Computed values

## adlayer of MoCp on Si-terminated Mo3Si(110), periodic surface cell of 1.35 square nanometres
rev-vdW-DF2 results
work function (3.0 per nm²): 3.78 eV
mean Bader charge per adsorbate (3.0 per nm²): 0.15 e
work function (4.4 per nm²): 3.69 eV
mean Bader charge per adsorbate (4.4 per nm²): 0.06 e

## layer of O(ads) on Si-terminated hex-MoSi₂(101̄1), periodic surface cell of 1.07 square nanometres
rev-vdW-DF2 results
remark: lies above a mixture of thinner and denser layers in rev-vdW-DF2
work function (3.7 per nm²): 5.20 eV
mean Bader charge per adsorbate (3.7 per nm²): -1.59 e
work function (9.4 per nm²): 5.61 eV
mean Bader charge per adsorbate (9.4 per nm²): -1.59 e

## an adlayer of CH on Rh(111), 1.01 nm² cell
rev-vdW-DF2 results
work function (13.9 per nm²): 3.42 eV
mean Bader charge per adsorbate (13.9 per nm²): -0.25 e
work function (15.9 per nm²): 3.17 eV
mean Bader charge per adsorbate (15.9 per nm²): -0.25 e

## CO overlayer on Ru(0001), periodic surface cell of 1.02 square nanometres
rev-vdW-DF2 results
work function (1.0 per nm²): 5.49 eV
mean Bader charge per adsorbate (1.0 per nm²): -0.24 e
work function (3.9 per nm²): 5.94 eV
mean Bader charge per adsorbate (3.9 per nm²): -0.23 e
work function (5.9 per nm²): 6.17 eV
mean Bader charge per adsorbate (5.9 per nm²): -0.22 e